Calculated properties

α-cristobalite SiO2(101) surface with 4.9 single silanol groups per nm², band of the symmetric Si-C stretch of CH3 bonded to Si (one mode per cell) at the reacting site after the step Hf-O-H* + SiMe3(NMe2) → Hf-O-SiMe3* + HNMe2 (earlier: HfCl4 binds at O-H and loses Cl as HCl, then H2O replaces the grafted group's Cl with OH, releasing HCl (three times)), 1.6 nm² cell by r2SCAN+rVV10 (remark: not checked against measurements; the product may have lower forms) → infrared intensity per cell for polarization perpendicular to the surface 2.7 km/mol